{"compound": "Ru", "space_group": "P63/mmc", "system": "Mn-C pair (Mn on Ru's site and interstitial C), 96-site supercell", "method": "DFT-r2SCAN", "Mn–C interatomic distance (most energetically favourable geometry identified) [angstrom]": 1.97}
{"compound": "intermediate of the gas-phase ligand exchange MnCp2 + Al(CH3)3 → Mn(CH3)Cp + Al(CH3)2Cp", "system": "sextet, with both the old and the new bonds", "method": "ωB97X-D3(BJ)", "Mn-C internuclear distance for the bond broken in going from reactants to products [angstrom]": 2.44, "MBO(Mn–C) for the bond broken during the reaction": 0.59, "Al-C internuclear distance for the bond broken in going from reactants to products [angstrom]": 2.05, "MBO(Al–C) for the bond broken during the reaction": 0.72, "separation of the manganese and carbon atoms between which the reaction forms a bond [angstrom]": 2.36, "Mayer bond order for the manganese–carbon bond established in the course of the reaction": 0.40}